{"compound": "WInO4", "space_group": "P21/c", "system": "(010) surface, 7.2 Å film", "method": "r2SCAN+rVV10", "D(E) averaged from about 0.2 eV below to about 0.2 eV above E_F [states/eV per atom]": 0.378}
{"compound": "Co2MgSi", "space_group": "Immm", "method": "r2SCAN+rVV10", "D(E) averaged from about 0.4 eV below to about 0.4 eV above E_F [states/eV per atom]": 0.480}
{"compound": "AgS2", "space_group": "Pa-3", "system": "(001) facet, 6.1 Å thick layer", "method": "BEEF-vdW", "remark": "doubtful: it includes the strain energy of another functional's geometry", "surface energy σ [J m⁻²]": 0.27}
{"compound": "CdZn5S2Se4", "space_group": "P1", "system": "N at the Se position (site 2 of 4), 1 out of 8", "method": "HSE06", "calculated maximum bandgap in the neighbourhood of the Fermi energy [eV]": 2.117, "calculated HOMO-LUMO gap [eV]": 0.000}
{"compound": "Nb4InGaB2", "space_group": "P-6m2", "system": "neutral B vacancy, supercell of 32 atoms", "method": "rev-vdW-DF2", "D(E) averaged from about 0.4 eV below to about 0.4 eV above E_F [states/eV per atom]": 0.497}
{"compound": "A15 Cr3Si", "system": "Y at the Cr position, 1 out of 24", "method": "r2SCAN", "substitutional energy [eV]": 3.75}
{"compound": "W2S3Te", "space_group": "P2/m", "system": "neutral Te-on-W antisite (next to 5 S and 1 Te), 24-atom cell, from the pure elements", "method": "rVV10", "formation enthalpy [eV]": 5.23}
{"compound": "PbSe3", "space_group": "Pnma", "system": "Sb substituting for Se (2-fold site), 1 in 24", "method": "r2SCAN", "cell length a [angstrom]": 8.769, "b [angstrom]": 7.583, "length of lattice vector c [angstrom]": 7.199, "avg. dopant–NN distance (2 neighbors) [angstrom]": 2.570, "change in average atomic volume [%]": 0.269}
{"compound": "Pd8SnAs2", "space_group": "P-1", "method": "PBEsol", "remark": "without LO-TO splitting", "top zone-centre optical mode [cm⁻¹]": 247}
{"compound": "Zr2Pd4ZnAl", "space_group": "P-3m1", "system": "Fe at the Pd position (next to 4 Pd, 3 Zn and 4 Zr), 1 out of 16", "method": "r2SCAN", "substitutional energy [eV]": 2.09}
{"compound": "Zr2CSi", "space_group": "Pmn2_1", "method": "PBEsol", "formation energy [eV atom⁻¹]": -0.57}
{"compound": "MgCd2Zn2S5", "space_group": "Imm2", "system": "(100) facet, 7.9 Å thick layer", "method": "PBEsol", "ionization energy [eV]": 5.97}